Formula  Case  Method  Remark  Result
4H-SiC (0001) surface with the remaining sites H-covered  reaction SiF4(g) → SiF3* + F* (dissociative adsorption) at two neighbouring top atoms (bare Si and bare Si), slab model with a 0.98 nm² lateral cell  r2SCAN+rVV10  not checked against measurements; its electronic state is in doubt  E(product) − E(separated reactants) -2.87 eV
the reaction SiH2I2* → SiHI2* + H* on Si-terminated IrSi(011) (axes b < a < c) precovered with 19.1 Ir per nm²  1.57 nm² cell  RPBE//rev-vdW-DF2  not checked against measurements; it may split as it lands; the surface itself rearranges; an adsorbed state may be short-lived  surface reaction energy ΔE, each adsorbate in its own cell -1.77 eV
reaction Mo((CH3)3CN)2(N(CH3)2)2* → Mo((CH3)3CN)(N(CH3)2)2* + (CH3)3CN* on Si-terminated Mo3Si(110)  -  r2SCAN+rVV10//rev-vdW-DF2  this method puts whole depositions too far uphill  surface reaction energy ΔE, each adsorbate in its own cell -0.62 eV
the reaction Mo(N(CH3)2)4* + H* → Mo(N(CH3)2)3* + HN(CH3)2* on Si-terminated Mo5Si3(110)  -  r2SCAN+rVV10//rev-vdW-DF2  this method puts whole depositions too far uphill  surface reaction energy ΔE, each adsorbate in its own cell -0.82 eV
otherwise clean AlN(10-10) surface  reaction NH2* + H* → NH* + H2(g) (elimination from an adsorbed fragment; the group's H leaves with the other site's H) at two bonded surface atoms (Al-NH2 and N-H), slab model with a 1.23 nm² lateral cell  HSE06-D3(BJ)//r2SCAN+rVV10  not checked against measurements; other bonds change too; the initial surface has a lower form; the path's product lies well above the lowest; the surface rearranged as it relaxed  reaction energy to the separated products 4.55 eV; ΔE_rxn (adsorbed products, before desorption) 4.39 eV
bare beta-Si₃N₄(0001)  reaction SiCl3* → SiCl2* + Cl* (further dissociation; following Si2Cl6 → SiCl3* + SiCl3*; the grafted Si is bonded to one N of the surface; SiCl3 = trichlorosilyl), slab model with a 1.50 nm² lateral cell  RPBE//r2SCAN+rVV10  not checked against measurements; other bonds change too; the starting surface has a lower form  reaction energy ΔE -2.48 eV
surface reaction CH₃CH₂I_ads → C₂H₅_ads + I_ads on Mo(110) with 10.7 × 10¹⁴ cm⁻² of preadsorbed F  slab area 1.12 × 10⁻¹⁴ cm² per cell  rev-vdW-DF2  not checked against measurements; the layer rearranges into a higher form than its reference, and a lower one may exist; the layer has a lower arrangement that the search missed  surface reaction energy ΔE, each adsorbate in its own cell -1.63 eV
otherwise clean GaP(110)  reaction H* + H* → H2(g) (recombinative desorption) at two bonded surface atoms (Ga-H and P-H), simulation box cross-sectional area: 1.25 nm2  RPBE//r2SCAN+rVV10  not checked against measurements  reaction energy to the separated products 0.18 eV
reaction Ir(acac)* + O* → Ir(CH₃C(O)CHC(CH₂)O)* + OH* on Ir(100)  acac: acetylacetonate  RPBE//rev-vdW-DF2  this method puts whole depositions too far uphill  surface reaction energy ΔE, each adsorbate in its own cell -0.47 eV
amorphous phase of SrTiO₃  reaction Sr-O + HF → Sr-F + H-O of one molecule with one Sr-O bond, for cleavage of one typical Sr–O bond of length 2.65 Å, Sr center bound to 7 O, departing O bound to 1 Ti and 3 Sr, angles at O of 101°, 116° and 125° to the bond  rev-vdW-DF2 on r2SCAN+rVV10 geometries  the same calculation in r2SCAN+rVV10 missed its lab check on reaction energies; a learned potential made the glass; other bonds change too; the search is unsure in glasses with a metal; the molecule falls apart with no barrier  overall reaction energy from the free gas molecule and guest-free glass to the product (negative if downhill) -0.77 eV
clean (110) surface of GaAs  reaction Te (adatom) + As (top layer) → Te (top layer) + As (adatom) (an adatom's exchange into the top layer), slab model with a 1.35 nm² lateral cell  RPBE//r2SCAN+rVV10  not checked against measurements  reaction energy ΔE 0.13 eV
amorphous phase of HfAl₂O₅  reaction Hf-O + H2 → Hf-H + H-O of one molecule with one Hf-O bond, single representative site, r(Hf–O) = 2.11 Å, 7 O on the attacked Hf, 2 Al + 1 Hf on the leaving O, angles to the bond 100°/101°  r2SCAN on r2SCAN+rVV10 geometries  the same calculation in r2SCAN+rVV10 missed its lab check on reaction energies; a learned potential made the glass; other bonds change too; the search is unsure in glasses with a metal; the attacked bond doesn't fully break  overall reaction energy from the free gas molecule and guest-free glass to the product (negative if downhill) 2.36 eV
transfer of one H atom from adsorbed cyclo[CH₂CH₂CH₂CH₂CH] to the surface, giving cyclo[CH₂CH₂CH₂CHCH]*, on the aluminum-terminated (10-11) facet of Ni₂Al₃  -  RPBE//rev-vdW-DF2  not checked against measurements  surface reaction energy ΔE, each adsorbate in its own cell -0.16 eV
CH₃OH* + F* → CH₃O* + HF* on Pt(111)  -  r2SCAN+rVV10//rev-vdW-DF2  not checked against measurements  surface reaction energy ΔE, each adsorbate in its own cell -0.02 eV
elementary step CH₃CH₂C* → CH₃CHC* + H* on the Al/Cu-terminated θ-CuAl₂(101) surface  -  RPBE//rev-vdW-DF2  not checked against measurements  surface reaction energy ΔE, each adsorbate in its own cell 0.09 eV
dissociation of MoI₃* into MoI₂* and I* on Si-terminated hexagonal MoSi₂(10-11)  -  rev-vdW-DF2  this method puts whole depositions too far uphill; the surface itself rearranges  surface reaction energy ΔE, each adsorbate in its own cell -0.41 eV